Simulation summary

| formula | symmetry | functional | result |
|---|---|---|---|
| monoclinic C8H14N2O9 | No. 4 | r2SCAN + spin-orbit coupling | spin splitting ΔE_VB 0.00 meV; SOC-induced conduction-band spin splitting 0.00 meV |
| rhombohedral Rb3Sc2Cl9 | No. 167 | r2SCAN + spin-orbit coupling | spin splitting ΔE_VB 0.00 meV; valence-band spin-splitting constant 0.00 eV Å; SOC-induced conduction-band spin splitting 0.00 meV; spin-splitting coefficient α for conduction electrons 0.00 eV Å |
| monoclinic (NH4)2Pd(C2O4)2·2H2O | No. 14 | r2SCAN + spin-orbit coupling | spin splitting ΔE_VB 0.00 meV; valence-band spin-splitting constant 0.00 eV Å; SOC-induced conduction-band spin splitting 0.00 meV; spin-splitting coefficient α for conduction electrons 0.00 eV Å |
| alpha-dipotassium carbonate | - | r2SCAN + spin-orbit coupling | spin splitting ΔE_VB 0.00 meV; valence-band spin-splitting constant 0.00 eV Å; SOC-induced conduction-band spin splitting 0.00 meV; spin-splitting coefficient α for conduction electrons 0.00 eV Å |
| BaYMgNbO6 | P1 | r2SCAN + spin-orbit coupling | spin splitting ΔE_VB 7 meV; valence-band spin-splitting constant 0.08 eV Å; SOC-induced conduction-band spin splitting 6 meV; spin-splitting coefficient α for conduction electrons 0.07 eV Å |
| hexagonal RbAg5S3 | No. 190 | r2SCAN + spin-orbit coupling | spin splitting ΔE_VB 0.00 meV; SOC-induced conduction-band spin splitting 0.00 meV |
| triclinic C16H8F8I4S2 | No. 2 | r2SCAN + spin-orbit coupling | spin splitting ΔE_VB 0.00 meV; valence-band spin-splitting constant 0.00 eV Å; SOC-induced conduction-band spin splitting 0.00 meV; spin-splitting coefficient α for conduction electrons 0.00 eV Å |
| SrYO(BO3) | Pnma | r2SCAN + spin-orbit coupling | spin splitting ΔE_VB 0.00 meV; valence-band spin-splitting constant 0.00 eV Å; SOC-induced conduction-band spin splitting 0.00 meV; spin-splitting coefficient α for conduction electrons 0.00 eV Å |
| cubic LiRaLaTeO6 | No. 216 | r2SCAN + spin-orbit coupling | spin splitting ΔE_VB 6 meV; SOC-induced conduction-band spin splitting 31 meV |
| monoclinic C19H10ClNO4 | No. 9 | r2SCAN + spin-orbit coupling | spin splitting ΔE_VB 0.00 meV; SOC-induced conduction-band spin splitting 0.00 meV |
| C4H5N3O5 | Cmc21 | r2SCAN + spin-orbit coupling | spin splitting ΔE_VB 0.00 meV; SOC-induced conduction-band spin splitting 0.00 meV |
| monoclinic C22H34Cu2I2O4S4 | No. 12 | r2SCAN + spin-orbit coupling | spin splitting ΔE_VB 0.00 meV; valence-band spin-splitting constant 0.00 eV Å; SOC-induced conduction-band spin splitting 0.00 meV; spin-splitting coefficient α for conduction electrons 0.00 eV Å |
| palmierite-type barium orthovanadate | - | r2SCAN + spin-orbit coupling | spin splitting ΔE_VB 0.00 meV; valence-band spin-splitting constant 0.00 eV Å; SOC-induced conduction-band spin splitting 0.00 meV; spin-splitting coefficient α for conduction electrons 0.00 eV Å |
| Dion–Jacobson layered perovskite rubidium calcium niobate | - | r2SCAN + spin-orbit coupling | spin splitting ΔE_VB 0.00 meV; valence-band spin-splitting constant 0.00 eV Å; SOC-induced conduction-band spin splitting 0.00 meV; spin-splitting coefficient α for conduction electrons 0.00 eV Å |
| monoclinic ordered Ba0.25Sr0.75ZrO3 | No. 6 | r2SCAN + spin-orbit coupling | spin splitting ΔE_VB 0.00 meV; SOC-induced conduction-band spin splitting 0.00 meV |
| LiBaPO4 | P63 | r2SCAN + spin-orbit coupling | spin splitting ΔE_VB 5 meV; SOC-induced conduction-band spin splitting 0.00 meV |
| monoclinic RbBeH3 | No. 14 | r2SCAN + spin-orbit coupling | spin splitting ΔE_VB 0.00 meV; valence-band spin-splitting constant 0.00 eV Å; SOC-induced conduction-band spin splitting 0.00 meV; spin-splitting coefficient α for conduction electrons 0.00 eV Å |
| monoclinic RbAgMoO4 | No. 11 | r2SCAN + spin-orbit coupling | spin splitting ΔE_VB 0.00 meV; valence-band spin-splitting constant 0.00 eV Å; SOC-induced conduction-band spin splitting 0.00 meV; spin-splitting coefficient α for conduction electrons 0.00 eV Å |
| C11H21AuCl4N2 | Cmc21 | r2SCAN + spin-orbit coupling | spin splitting ΔE_VB 0.00 meV; SOC-induced conduction-band spin splitting 0.00 meV |
| trigonal K3HCl2 | No. 164 | r2SCAN + spin-orbit coupling | spin splitting ΔE_VB 0.00 meV; valence-band spin-splitting constant 0.00 eV Å; SOC-induced conduction-band spin splitting 0.00 meV; spin-splitting coefficient α for conduction electrons 0.00 eV Å |
| triclinic Zn4Ta2O9 | No. 2 | r2SCAN + spin-orbit coupling | spin splitting ΔE_VB 0.00 meV; valence-band spin-splitting constant 0.00 eV Å; SOC-induced conduction-band spin splitting 0.00 meV; spin-splitting coefficient α for conduction electrons 0.00 eV Å |
| Li2HfCl6 | P-31c | r2SCAN + spin-orbit coupling | spin splitting ΔE_VB 0.00 meV; valence-band spin-splitting constant 0.00 eV Å; SOC-induced conduction-band spin splitting 0.00 meV; spin-splitting coefficient α for conduction electrons 0.00 eV Å |
| monoclinic Ba4Bi2O | No. 11 | r2SCAN + spin-orbit coupling | spin splitting ΔE_VB 0.00 meV; valence-band spin-splitting constant 0.00 eV Å; SOC-induced conduction-band spin splitting 0.00 meV; spin-splitting coefficient α for conduction electrons 0.00 eV Å |
| Rb2Cd2Si2O7 | P-31m | r2SCAN + spin-orbit coupling | spin splitting ΔE_VB 0.00 meV; valence-band spin-splitting constant 0.00 eV Å; SOC-induced conduction-band spin splitting 0.00 meV; spin-splitting coefficient α for conduction electrons 0.00 eV Å |